At the r2SCAN+SOC level, a gold atom occupying a mercury lattice site in Hg$_3$Y [P6$_3$/mmc, #194] (1 in 18) shows an average DOS within approximately ±0.4 eV of the Fermi level of 0.482 states/eV per atom.

According to PET-OMAD-S (machine-learned potential), a bismuth atom occupying a platinum lattice site in 1T-platinum diselenide (1 in 9) (remark: doubtful: it includes the strain energy of another functional's geometry) has an energy of substitution of 1.32 eV.

At the DFT (PBEsol) level, a neutral missing oxygen atom (next to 2 Ru) in Mo$_2$O$_{10}$RuV [P4, #75] (28-atom cell, from the pure elements) shows a formation energy of 3.62 eV.

At the rVV10 level, neutral antisite vanadium on the molybdenum sublattice in MoSe$_4$V [P-6m2, #187] (24-atom cell) shows a mean radial shift ⟨Δr⟩ of the defect's first neighbours (negative if inward) of -0.049 Å and a maximum host-atom displacement Δr$_{max}$ of 0.049 Å.